Simulation summary

With AK13, we obtain for cubic Al4P3N (P-43m) an average electronic part of the relative permittivity of 6.493, a mean long-wavelength refractive index of 2.548 and a refractive index difference n_e − n_o of 0.000. Calculations on triclinic Rb2Na2ZrS3Se (P1) with SG4 yield an average electronic part of the relative permittivity of 3.100 and a mean long-wavelength refractive index of 1.761. With r²SCAN+D4, we obtain for tetragonal Cs4RbAgO2Te (P4/mmm) an average electronic part of the relative permittivity of 3.419 and a mean long-wavelength refractive index of 1.849. Calculations on monoclinic Sr2ThLi2Se5 (C2/m) (in the Sr2ThLi2S5 lattice) with PBEsol (remark: doubtful) yield an average electronic part of the relative permittivity of 7.024 and a mean long-wavelength refractive index of 2.650. With r²SCAN+D3(BJ)-ATM, we obtain for alpha-RbN3 (I4/mcm) an average electronic part of the relative permittivity of 2.486, a mean long-wavelength refractive index of 1.577 and a refractive index difference n_e − n_o of -0.199. Calculations on InMoO4F (C2/m) with PBEsol yield an average electronic part of the relative permittivity of 3.033 and a mean long-wavelength refractive index of 1.742. Calculations on hexagonal NaBrF2 (P6_3/mmc) (under 12 GPa pressure) with PBEsol (remark: doubtful) yield an average electronic part of the relative permittivity of 2.779 and a mean long-wavelength refractive index of 1.667. With r2SCAN, we obtain for InVO4 (Cmcm) an average electronic part of the relative permittivity of 3.864 and a mean long-wavelength refractive index of 1.966. With EV93, we obtain for Cs2PbSe2O8 (R-3m) (on the lattice of Rb2PbSe2O8) an average electronic part of the relative permittivity of 3.286, a mean long-wavelength refractive index of 1.813 and a refractive index difference n_e − n_o of -0.056. With PBEsol, we obtain for monoclinic ordered Na0.25Li0.75HSe (C2) an average electronic part of the relative permittivity of 3.560 and a mean long-wavelength refractive index of 1.887. With PBEsol, we obtain for monoclinic Cs2CdZn2O4 (C2/m) an average electronic part of the relative permittivity of 4.425 and a mean long-wavelength refractive index of 2.103. With PBEsol, we obtain for tetragonal FrRbK2OCl2 (I4mm) (remark: doubtful) an average electronic part of the relative permittivity of 2.833 and a mean long-wavelength refractive index of 1.683. With PBEsol, we obtain for triclinic ordered AgHgPSe2.5S1.5 (P1) (remark: doubtful) an average electronic part of the relative permittivity of 9.626 and a mean long-wavelength refractive index of 3.103. With PBEsol, we obtain for monoclinic Zn3AsClI2 (Pm) (remark: doubtful) an average electronic part of the relative permittivity of 5.915 and a mean long-wavelength refractive index of 2.432. Calculations on orthorhombic ordered Mg0.8Zn0.2S0.4Te0.6 (Imm2) with PBEsol yield an average electronic part of the relative permittivity of 5.694 and a mean long-wavelength refractive index of 2.386. Calculations on Li2YScSe4 (P2/m) with PBEsol (remark: doubtful) yield an average electronic part of the relative permittivity of 7.808 and a mean long-wavelength refractive index of 2.794. Calculations on orthorhombic ordered Cd0.4Zn0.6S0.4Se0.6 (Imm2) (biaxially strained by +1.5% in the (001) plane) with PBEsol (remark: doubtful) yield an average electronic part of the relative permittivity of 7.182 and a mean long-wavelength refractive index of 2.680. With PBEsol, we obtain for hexagonal ordered Cs0.5Rb0.5I (P-6m2) an average electronic part of the relative permittivity of 2.893, a mean long-wavelength refractive index of 1.701 and a refractive index difference n_e − n_o of 0.057. Calculations on monoclinic MgBe3H4F4 (C2) with PBEsol yield an average electronic part of the relative permittivity of 2.099 and a mean long-wavelength refractive index of 1.449. With PBEsol, we obtain for tetragonal K2Ba2BiSb (P-4m2) ((2,2) superlattice) (remark: doubtful) an average electronic part of the relative permittivity of 6.549 and a mean long-wavelength refractive index of 2.559. With PBEsol, we obtain for Ga3AlBP5 (Imm2) (remark: doubtful) an average electronic part of the relative permittivity of 10.66, a directionally averaged lattice thermal conductivity κ_L at 300 K of 27.40 W m-1 K-1, an isotropic average of the lattice thermal conductivity tensor at 300 K in the absence of isotopic disorder of 28.49 W m-1 K-1 and a mean long-wavelength refractive index of 3.265. Calculations on rhombohedral ordered In0.25Al0.75P0.5As0.5 (R3m) (under 6 GPa pressure) with SOGGA yield an average electronic part of the relative permittivity of 9.411, a mean long-wavelength refractive index of 3.068 and a refractive index difference n_e − n_o of 0.027. With PBEsol, we obtain for Ba4RhAsBrCl (P2/m) (remark: doubtful) an average electronic part of the relative permittivity of 7.392 and a mean long-wavelength refractive index of 2.719. Calculations on monoclinic PbCO2Cl (C2/m) (biaxially strained by -2% in the (010) plane) with SOGGA yield an average electronic part of the relative permittivity of 4.771 and a mean long-wavelength refractive index of 2.184. With r²SCAN+D3(BJ), we obtain for CsI2 (C2/m) an average electronic part of the relative permittivity of 4.060 and a mean long-wavelength refractive index of 2.015. Calculations on cubic CuBC4N4 (P-43m) (biaxially strained by -1.6% in the (001) plane) with LDA yield an average electronic part of the relative permittivity of 3.189, a mean long-wavelength refractive index of 1.786 and a refractive index difference n_e − n_o of 0.032. With PBEsol, we obtain for half-Heusler NbIrGe (F-43m) (remark: doubtful) an average electronic part of the relative permittivity of 21.58 and a mean long-wavelength refractive index of 4.646. Calculations on trigonal K3ClBr2 (P-3m1) (under 2 GPa pressure) with LDA yield an average electronic part of the relative permittivity of 2.668, a mean long-wavelength refractive index of 1.633 and a refractive index difference n_e − n_o of -0.002. With r2SCAN, we obtain for cubic ordered Mg0.25Cd0.75Se (P-43m) an average electronic part of the relative permittivity of 5.764, a mean long-wavelength refractive index of 2.401 and a refractive index difference n_e − n_o of 0.000. With PBEsol, we obtain for tetragonal BeCdGeO4 (I-4) an average electronic part of the relative permittivity of 3.688, a mean long-wavelength refractive index of 1.920 and a refractive index difference n_e − n_o of -0.044. Calculations on monoclinic Ba2SrWO6 (C2/m) with r2SCAN yield an average electronic part of the relative permittivity of 4.103 and a mean long-wavelength refractive index of 2.026. Calculations on monoclinic BiTaO4 (P2/c) with r2SCAN yield an average electronic part of the relative permittivity of 5.728 and a mean long-wavelength refractive index of 2.393.